DFT results

hcp Os, +3% biaxial strain in the (11-20) plane, other dimensions held
functional: PBE
electronic density of states near the Fermi level (within about 0.2 eV): 0.678 states/eV per atom
⟨vF⟩: 7.178 10⁵ m/s
energy relative to the unstrained structure: 72.64 meV per atom
average in-plane stress (tensile positive): 25.12 GPa

Ir-Ag-Ga compound IrAgGa6 in P-6m2, at 2 GPa
functional: optB88-vdW
electronic density of states near the Fermi level (within about 0.2 eV): 0.390 states/eV per atom

hexagonal FeGe
functional: LDA
electronic density of states near the Fermi level (within about 0.2 eV): 0.839 states/eV per atom
spin polarization near the Fermi level: -62.40 %
largest single-site spin moment (m_max): 1.199 Bohr magnetons
experiment: ordered moment 1.67 μB (hexagonal, for Fe, 4.2 K)

Pd-Ni compound PdNi4 in R-3m, spins ferromagnetic
functional: PBEsol
electronic density of states near the Fermi level (within about 0.2 eV): 1.631 states/eV per atom
spin polarization near the Fermi level: -77.71 %
largest single-site spin moment (m_max): 0.736 Bohr magnetons